DFT results

| compound | system | theory | remark | mean energy of the second-lowest majority-spin Nb d level in the conduction band (above the valence band edge) [eV] | bottom of the second-lowest majority-spin Nb d level in the conduction band (above the valence band edge) [eV] | top of the second-lowest majority-spin Nb d level in the conduction band (above the valence band edge) [eV] | filling of the second-lowest majority-spin Nb d level in the conduction band [%] | share on Nb of the second-lowest majority-spin Nb d level in the conduction band [%] |
|---|---|---|---|---|---|---|---|---|
| MgZnO2 (Pmc2₁) with 12.5% Nb substitution for Mg (2.6×10²¹ cm⁻³) | ordered alloy, periodic array of neutral dopants, at the undoped r2SCAN lattice, no spin-orbit coupling | LAK on r²SCAN geometries | not checked against measurements | 5.64 | 5.15 | 7.45 | 0.0 | 56 |